{"formula": "beta-yttrium disilicate", "xc": "SCAN", "hole effective mass mh* harmonically averaged over directions [m_0]": 2.574}
{"formula": "InGa2Al2Sb5", "sg": "R3m", "case": "Ge substituting for Sb (next to 4 Ga), 6.67% Ge", "xc": "r2SCAN meta-GGA", "calculated maximum bandgap in the neighbourhood of the Fermi energy [eV]": 0.252, "calculated E_LUMO − E_HOMO [eV]": 0.000}
{"formula": "BiRuO₃(112̄0)", "sg": "R3c", "case": "slab thickness = 8.7 Å", "xc": "RPBE", "E_vac − EF [eV]": 4.52}
{"formula": "RuCuAl₄", "sg": "P4/mmm", "case": "neutral Ru_{Al}, 24-atom host supercell, chemical potentials taken from the elemental phases", "xc": "PET-MAD-S 1.6 (machine-learned potential)", "E_form [eV]": 1.05}
{"formula": "HgSO₄ (mercuric sulfate)", "sg": "Pmn2₁", "case": "(1 0 0)-oriented surface, slab thickness = 6.6 Å", "xc": "HSEsol", "ionization energy [eV]": 8.66}
{"formula": "MgSiO₃ (magnesium metasilicate)", "sg": "C2/m", "experiment": "MgSiO3 (orthorhombic): bulk modulus = 107.12 GPa (single crystal, 298 K, isothermal, Hill average from single-crystal constants, Brillouin scattering)", "xc": "rigid-ion Morse (force field)", "B0 [GPa]": 145}
{"formula": "Al₂SeS", "sg": "P6̄m2", "case": "neutral S_{Al} (next to 1 Al and 3 Se), cell size N_atoms = 72", "xc": "PBE+D3(BJ)", "remark": "doubtful: the moment doesn't fit the electron count, so bands are partly filled on this k-mesh", "total magnetic moment per cell [μ_B]": 0.781, "maximum local spin moment [μ_B]": 0.160}
{"formula": "WMoGe₂Si₂", "sg": "P4mm", "xc": "GGA-PBE", "cell volume per atom [Å^3/atom]": 14.5}